Simulation summary

compound & case & functional & remark & activation barrier in the forward direction [eV] & activation energy for the reverse reaction, E$_a$,r [eV] & ΔE$_{rxn}$ [eV] \\
\hline
a Si dangling bond (backed by three C) near the interface of SiO2 on 4H-SiC(11-20) & 0.8 Å into the 4H-SiC from interface 1, total charge 0, reaction: Si-H + HF → Si-F + H2 & RPBE & one path at one site in one model; not checked against measurements & 1.87 & 1.22 & 0.65 \\